Simulation summary

Task: estimate the DD-RSH-CAM result for Br substituting for As in CuAu-ordered GaAlAs2 (chemically ordered alloy) (remark: a charge may not be stable).
Answer: lowest thermodynamically stable charge state -2 e

Task: estimate the hybrid DFT (HSE06) result for an interstitial Ru atom (Ruᵢ) in zircon-type ZrSiO₄ (remark: a lower state may be missing; this method missed its lab check).
Answer: lowest thermodynamically stable charge state -2 e